DFT results

compound  space group  functional  B_0 [GPa]
zinc hypophosphite  Pmma  r²SCAN+rVV10  33